Simulation summary

We ran r²SCAN+rVV10 on a surface O atom (bonded to 4 Mg, and to Hf of the adsorbate; 0.5 Å above the adsorbate-free surface's top heavy atom) beside intact adsorbed HfCl4 on clean MgO(100) (coverage 0.71 per nm²) (remark: a bond of the surface opens) and found that its bond distance R(O–Mg) is 2.30 Å and its O(surface)-Hf(adsorbate) bond distance is 1.92 Å.